With r2SCAN-D4/SMD//B3LYP-D4, we obtain for H3PO4-mediated Si–O bond scission in the SiO2 model cluster Si(OSiH3)(OH)F-OSiH3 in water (3 further explicit waters, etchant at 1 mol/L, associative path) (remark: this method missed its lab check; a structure keeps a stray imaginary mode) a ΔG of the first intermediate (adduct) vs. separated reactants at 25 °C of 27.8 kJ/mol.
With ωB97M-V/SMD//B3LYP-D4, we obtain for the aqueous cleavage of the Ga-O bond of Ga(OH)2(H2O)-OSn(OH)3 (a cluster model of an oxide of In, Ga, Zn or Sn, such as IGZO or ITO) by HF2⁻ (3 further explicit waters, etchant at 1 mol/L, a path on which the metal first binds the new group) (remark: this method missed its lab check; includes the metal's uptake of water; the metal may hold too few waters; forms with a further bridge, which can be much lower, were left out) a Gibbs free energy of the first intermediate (bond intact, new non-water ligand on the metal) relative to the separated reactants at 25 °C of -88.7 kJ/mol, a G(TS2) − G(separated reactants) for the Ga–F bond-forming and H-transfer step at 25 °C of -82.9 kJ/mol, a Gibbs free energy change at 25 °C from the separated reactants to the second intermediate, with the bond intact and a new non-water ligand on the metal center of -113.4 kJ/mol and a Gibbs free energy of TS3 (Ga-O bond cleavage) relative to the separated reactants at 25 °C of -77.0 kJ/mol.
With PBE0-D3(BJ)/SMD//B3LYP-D4, we obtain for HBr-mediated Ga–P bond scission in the GaP model cluster GaCl2(H2O)-PH2 in water (3 further explicit waters, etchant at 1 mol/L, its parts already together, a path on which the metal first binds the new group) (remark: this method missed its lab check; includes the metal's uptake of water; the metal may hold too few waters) a ΔG(INT1) relative to the separated reactants, bond intact and no new ligand but water on the metal, 25 °C of 6.3 kJ/mol.
Calculations on HCl-mediated Ga–P bond scission in the GaP model cluster GaCl2(H2O)-PH2 in water (3 further explicit waters, etchant at 1 mol/L, its parts already together, a path on which the metal first binds the new group) with ωB97M-V/C-PCM//B3LYP-D4 (remark: this method missed its lab check; includes the metal's uptake of water; the metal may hold too few waters) yield a ΔG(INT1) relative to the separated reactants, bond intact and no new ligand but water on the metal, 25 °C of -23.1 kJ/mol.
Calculations on the aqueous cleavage of the Ga-O bond of Ga(OH)2(H2O)-OIn(OH)2(H2O) (a cluster model of an oxide of In, Ga, Zn or Sn, such as IGZO or ITO) by HF2⁻ (3 further explicit waters, etchant at 1 mol/L, a path on which the metal first binds the new group) with LC-ωPBE-D3(BJ)/SMD//B3LYP-D4 (remark: this method missed its lab check; includes the metal's uptake of water; the metal may hold too few waters; forms with a further bridge, which can be much lower, were left out) yield a Gibbs free energy of the first intermediate (bond intact, new non-water ligand on the metal) relative to the separated reactants at 25 °C of -45.4 kJ/mol, a ΔG of TS2 vs. separated reactants (Ga–F formation, 25 °C) of -32.7 kJ/mol, a Gibbs free energy change at 25 °C from the separated reactants to the second intermediate, with the bond intact and a new non-water ligand on the metal center of -55.9 kJ/mol and a Gibbs free energy of the product complex relative to the separated reactants at 25 °C of -39.6 kJ/mol.
With DLPNO-CCSD(T)/CBS//B3LYP-D4 plus ωB97M-V/SMD solvation, we obtain for the aqueous oxidation of the Ge-Si bond of GeH2F-SiH3 (a cluster model of SiGe) by HO2⁻ (3 further explicit waters, etchant at 1 mol/L, multistep oxidation) (remark: this method missed its lab check) a ΔG of the first intermediate (adduct) vs. separated reactants at 25 °C of 22.6 kJ/mol, a relative free energy of the second intermediate (reference: separated reactants), bond not yet broken, 25 °C of -6.0 kJ/mol, a ΔG(INT3) vs. separated reactants, bond cleaved with no group replacing it, T = 25 °C of -6.7 kJ/mol, a Gibbs energy of the fourth transition state relative to the separated reactants (Ge-O forms and O-O breaks, 25 °C) of 21.5 kJ/mol and a Gibbs free energy of the product complex relative to the separated reactants at 25 °C of -470.5 kJ/mol.
Calculations on the aqueous cleavage of the Ge-O bond of Ge(OH)-OGeOH (a cluster model of GeO) by HF with H3O⁺ (3 further explicit waters, etchant at 1 mol/L, its parts already together, associative path) with PBE0-D3(BJ)/SMD//B3LYP-D4 (remark: this method missed its lab check) yield a ΔG of the first intermediate (adduct) vs. separated reactants at 25 °C of -26.6 kJ/mol, a Gibbs energy of the second transition state relative to the separated reactants (Ge-F forms, Ge-O breaks and H transfer, 25 °C) of 4.3 kJ/mol, a relative Gibbs energy of the adduct INT2 (25 °C, separated reactants as zero) of -32.2 kJ/mol, a ΔG(separated reactants → adduct IM3) at 25 °C of -45.2 kJ/mol, a Gibbs energy of the fourth transition state relative to the separated reactants (Ge-O forms and Ge-O breaks, 25 °C) of -22.6 kJ/mol and a Gibbs free energy of the product complex relative to the separated reactants at 25 °C of -41.4 kJ/mol.
With DLPNO-CCSD(T)/CBS//B3LYP-D4 plus ωB97M-V/SMD solvation, we obtain for HF2⁻-induced cleavage of the Si-C bond of SiF3-CH2NH2 in water (cluster model of an as-deposited or plasma-treated low-k film) (3 further explicit waters, etchant at 1 mol/L, associative path) (remark: this method missed its lab check) a ΔG of the first intermediate (adduct) vs. separated reactants at 25 °C of -67.6 kJ/mol, a ΔG of TS2 vs. separated reactants (Si–F formation, 25 °C) of -37.8 kJ/mol, a relative Gibbs energy of the adduct INT2 (25 °C, separated reactants as zero) of -77.7 kJ/mol, a Gibbs energy of the third transition state relative to the separated reactants (Si-C breaks and 3 H transfers, 25 °C) of 45.2 kJ/mol and a Gibbs free energy of the product complex relative to the separated reactants at 25 °C of -177.0 kJ/mol.